Computed values

Q: What does r2SCAN and r2SCAN+rVV10 give for orthorhombic ZnCdTeSe (I212121, no. 24) (remark: signs depend on the cell's orientation)?
A: The electrons' part of the Pockels coefficient (r63) is 3.20 pm/V, the electrons' part of the Pockels coefficient (r41) is 3.25 pm/V and the electrons' part of the Pockels coefficient (r52) is 3.27 pm/V.

Task: estimate the r²SCAN result for 6H-ZnSe (P63mc) (at 300 K).
Answer: median free path (heat carriers) 130 nm, median speed (heat carriers) 2.2 km/s and median lifetime (heat carriers) 53 ps

Q: What does HSE06 + spin-orbit coupling give for conduction-band electrons in hexagonal-diamond germanium?
A: The Seebeck coefficient at 900 K (doping 1e+18 per cm³) is -234 μV/K, the Seebeck coefficient at 900 K (doping 1e+19 per cm³) is -306 μV/K, the Seebeck coefficient at 900 K (doping 1e+20 per cm³) is -214 μV/K and the Seebeck coefficient at 900 K (doping 1e+21 per cm³) is -113 μV/K.

Q: What does PBEsol + spin-orbit coupling give for Ti3Mn2Pt (P4/mmm)?
A: The plasma energy (a) is 3.3 eV and the plasma energy (c) is 2.8 eV.

Task: estimate the r²SCAN result for hexagonal scandium phosphate (ScPO4) (P63mc, no. 186).
Answer: highest phonon frequency 1206 cm-1, mean phonon frequency 478 cm-1, Debye temperature of the mean phonon frequency 918 K, widest phonon gap 374 cm-1, zero point energy 89.0 meV/atom and isochoric specific heat at 298 K 0.706 J/(g K)

Q: What does r²SCAN give for trigonal TiBiSbO6 (P312, no. 149)?
A: The refractive indices for light polarised (across c) is 2.347 and the refractive indices for light polarised (along c) is 2.280.

Q: What does r2SCAN + spin-orbit coupling give for electrons in wurtzite InN (P63mc) (remark: The undoped crystal's own electrons and holes change the coefficient by 10 μV/K or more up to 10¹⁸ per cm³ at 600 K and up to 10¹⁹ at 900 K, and the second set's often at heavier doping and lower temperature too. Those values hang on the gap, and on giving electrons and holes the same relaxation time. r2SCAN usually makes a gap too narrow. HSE06 gives these bands a gap of 0.68 eV)?
A: The Seebeck coefficient at 300 K (doping 1e+18 per cm³) is -85 μV/K and the Seebeck coefficient at 300 K (doping 1e+19 per cm³) is -41 μV/K.

Q: What does r²SCAN give for hexagonal tungsten dinitride (WN2) (P6422, no. 181)?
A: The mean longitudinal polar phonon is 133 meV.

Q: What does r²SCAN give for In4Sn3O12 (P-1)?
A: The strongest infrared line is 428 cm-1, the strongest infrared line's intensity is 1452 km/mol, the total infrared intensity is 13223 km/mol and the highest polar longitudinal frequency is 714 cm-1.

Q: What does r²SCAN give for trigonal Ba3Sc2WO9 (barium scandium tungsten oxide) (P-3m1, no. 164) (remark: without LO-TO splitting)?
A: The top optical phonon is 816 cm-1.

Q: What does r2SCAN+rVV10 give for monoclinic CdCu2GeTe3S (Cm, no. 8)?
A: The energy of formation is -0.26 eV/atom.

Q: What does r²SCAN give for Cu (Fm-3m)?
A: The resistivity rise at 300 K is 0.37 % per K, the resistivity at 77 K is 0.24 μΩ cm, the resistivity of 8nm wire along best of three axes at 300 K is 11 μΩ cm, the current weighted mean free path at 300 K is 40 nm, the Drude lifetime at 300 K is 34 fs and the electronic thermal conductivity by Wiedemann Franz at 300 K is 430 W/(m K).